1. amorphous Ga-Zn oxide (Ga:Zn = 5:1), Ga atom (bonded to 4 O; to 5 O without the defect; 2.26 Å from the defect) at an O vacancy holding two H (charge +2; as one H on metal and a hydroxyl; the missing O was bonded to 3 Ga; nearest metals Ga at 1.6 Å, Ga at 2.6 Å, Ga at 3.0 Å, Ga at 3.3 Å and Ga at 3.3 Å): r2SCAN meta-GGA (remark: not checked against measurements; a learned potential made the glass; without the cell's charged background, about 0.2 eV higher per unit of positive charge; with the core hole its sign may differ) initial-state ΔBE(Ga 1s) vs. the Ga mean in the defect-free film 0.52 eV, initial-state gallium 1s core-electron binding energy minus that of the same atom without the defect 0.48 eV
2. La dopant on the Al sublattice at the (10-10)-plane 180° domain wall in wurtzite AlN, the zigzag inversion boundary IDB*, charge 0, one defect per 185 Å² of wall, wall moving held flat: LDA on r2SCAN+rVV10 geometries (remark: not checked against measurements; the path didn't fully converge) energy barrier for the DW to step through the point defect, easy direction of motion 5.725 eV, barrier to the wall stepping through the defect in the less favourable direction 5.863 eV, E_a for domain-wall motion past the defect (overall, easy direction) 5.867 eV, E_a for domain-wall motion past the defect (overall, hard direction) 5.928 eV
3. cluster of 5 Mo atoms on the bare monoclinic WO3(001) surface, lowest form found, unreacted with the surface: rev-vdW-DF2 (remark: the same calculation in r2SCAN+rVV10 missed its lab check) energy per atom above the bulk-metal reference 1.65 eV, cohesive energy per atom of the adsorbed cluster, including its bonding to the surface, vs. free atoms (positive = bound) 5.11 eV
4. amorphous InGaZnO4 surface with OH at an areal density of 6.9 nm⁻², surface O atom (bonded to H and In, and to Hf of the adsorbate; 0.2 Å above the adsorbate-free surface's top heavy atom) beside the adsorbed product of the step O-HfCl3* + H2O → O-HfCl2(OH)* + HCl (earlier: HfCl4 binds at O-H and loses Cl as HCl), coverage 0.86 per nm²: PBEsol ΔSCF on r2SCAN+rVV10 geometries (remark: its lab check passed, but had no case like this; one small patch, and a learned potential made the glass; the surface is metastable, as it has a lower form; the product may have lower forms) O 1s core ionization energy (relative to the vacuum level of the surface with no adsorbate, calibrated using one experimental peak) 536.44 eV, binding energy offset of the oxygen 1s photoemission peak from the substrate's own peak 1.80 eV
5. amorphous Ru24Ta36N40 (a-Ru24Ta36N40), melt-quenched: r2SCAN on PBEsol geometries (remark: not fully relaxed; a learned potential made the glass) density of states at the Fermi level 0.36 states/(eV atom)
6. zinc-blende CdTe (space group F-43m, #216), Ti_Cd center, net spin 1 μB at charge +1 and 2 μB at charge 0: r2SCAN meta-GGA (remark: such barriers missed their lab check, and real ones can be far lower) electron capture barrier E_b (classical, CCD, initial charge state q = +1) 0.11 eV, Marcus barrier height for electron trapping at the defect with charge +1 0.10 eV, Marcus barrier height for hole trapping at the defect with charge 0 0.26 eV
7. CH2OH adsorbed on Ru(0001) precovered with 2.9 PF3 per nm², 1.02 nm² cell: r2SCAN+rVV10//rev-vdW-DF2 (remark: the same calculation in rev-vdW-DF2 missed its lab check on clean surfaces) formation energy taking CH4(g), H2O(g) and H2(g) as reference states 0.66 eV, adsorption energy relative to that on the clean surface (positive = destabilized) -0.08 eV
8. HCl-assisted oxidation by H2O2 in water of the Ge-Si bond in a Ge(SiH3)2(OH)-SiH3 cluster representing SiGe, 3 further explicit waters, etchant at 1 mol/L, its parts already together, multistep oxidation: r2SCAN-D4/SMD//B3LYP-D4 (remark: this method missed its lab check) relative Gibbs energy of the pre-reactive complex (25 °C, separated reactants as zero) 8.0 kJ/mol, ΔG‡(TS1) vs. separated reactants (Si–O formation + H transfer, 25 °C) 64.7 kJ/mol, IM1 Gibbs energy minus the sum of the isolated reactant Gibbs energies (bond unbroken, T = 25 °C) 54.5 kJ/mol, Gibbs free energy of TS2 (Ge–Si bond cleavage) relative to the separated reactants at 25 °C 68.8 kJ/mol, ΔG(INT2) vs. separated reactants (bond broken, site left vacant, 25 °C) 48.8 kJ/mol, Gibbs energy of the third transition state relative to the separated reactants (Ge-O forms, O-O breaks and 2 H transfers, 25 °C) 58.8 kJ/mol
9. rhenium cluster (n = 4) on a bare TiC(100) substrate, lowest form found, unreacted with the surface: RPBE (remark: the same calculation in r2SCAN+rVV10 missed its lab check; a cluster reacted with the surface in this method) binding energy per atom relative to isolated adatoms (positive = bound) 1.38 eV, energy required to detach a single atom from the cluster onto the bare surface as an isolated adatom 3.34 eV, energy per atom above the bulk-metal reference 1.68 eV, cohesive energy per atom of the adsorbed cluster, including its bonding to the surface, vs. free atoms (positive = bound) 5.37 eV, energy cost of dividing into two surface-bound clusters with 2 and 2 atoms 3.97 eV
10. ordered Hf0.5Zr0.5O2 (space group Pc, #7), N_O–Sc_Hf center, polar orthorhombic phase, Hf and Zr in alternate (001) planes, charge +1, spin 1/2, on the O site with 2 Hf and 1 Zr at a mean 2.11 Å, about C1 symmetry, nucleus: Zr with 6 O at 2.04 to 2.24 Å and 1 N at 2.21 Å, 2.21 Å from the atom with the most spin: PBEsol on HSE06 geometries (remark: the isotropic part lacks core polarization) Zr-91 spin-dipolar hyperfine constant A_dip (A∥ = A_iso + 2A_dip) 0.16 MHz
11. WN (space group Pm-3m, #221), Bi_N center: RPBE on r2SCAN geometries (remark: not checked against measurements) dissolution energy of Bi with bulk Bi and N2 as reference states 8.91 eV
12. a single Mg adatom on monolayer 1T-HfS2, unreacted with the surface: r2SCAN+rVV10 (remark: this method missed its lab check) energy released on adsorbing a free atom from vacuum (positive if exothermic) 1.52 eV